Calculated properties

1. Pb2ScNbO6 (space group Amm2): MACE-MPA-0 (machine-learned potential) (remark: without LO-TO splitting) highest-frequency Γ mode without LO–TO splitting 696 cm^-1
2. Cd2HgTe3 (space group P3m1): DFT-LDA C44 12.16 GPa, Poisson's ratio (Voigt–Reuss–Hill average) 0.357, polycrystalline P-wave velocity 3.103 km/s, transverse elastic wave velocity in the polycrystal 1.463 km/s, Debye temperature from elastic constants 151.8 K
3. MnCo2Ni (space group Pmma): DFT (PBE) density of states N(E) averaged over approximately EF ± 0.2 eV 1.613 states/eV per atom, spin polarization near the Fermi level 6.60 %, largest local magnetic moment (spin contribution) 2.500 μ_B
4. ZrTiO4 (space group Cmmm), +3% shear strain between [100] and [010]: PET-OMAD-S (machine-learned potential) lowest zone-centre optic mode frequency (negative when imaginary) -177.5 cm^-1